Calculated properties

formula & symmetry & method & volume [Å³/atom] \\
\hline
BaIr$_{2}$Zn & R-3m, no. 166 & DFT-r2SCAN & 24 \\
Au$_{6}$InGe$_{2}$ & C2/m, no. 12 & DFT-r2SCAN & 20 \\
LaScPt$_{2}$Ga$_{2}$ & P-3m1, no. 164 & DFT-r2SCAN & 20 \\
MgTi$_{4}$AlN$_{2}$ & P-6m2, no. 187 & DFT-r2SCAN & 14 \\